Computed values

We ran ωB97M-V//r2SCAN+rVV10 on the reaction Zr* + 4 F* + N2H4(g) → Zr vacancy + ZrF4(N2H4)(g) at a top Zr atom (originally bonded to 6 F; already out on the surface, 6.4 Å from its lattice site) on fluorinated (-111) surface of monoclinic ZrO2 with 18.0 F atoms per nm² (in a rebuilt form of the surface, 1.33 nm² cell) (remark: not checked against measurements; the surface has many rebuilt forms, and lower ones may exist; the surface is metastable, as it has a lower form) and found that its ΔE_rxn per atom removed (overall reaction) is 1.45 eV.